Computed values

According to rev-vdW-DF2, CH* on Al/Cu-terminated θ-CuAl$_2$(101) (1.41 nm² cell) (remark: not checked against measurements; the surface itself rearranges; may be far too high, as forms that rebuild the surface were set aside) has a mean energy of formation per adsorbate from CH$_4$(g) and H$_2$(g) at 8.5 per nm² of 1.60 eV and a mean energy of formation per adsorbate from CH$_4$(g) and H$_2$(g) at 9.2 per nm² of 1.62 eV.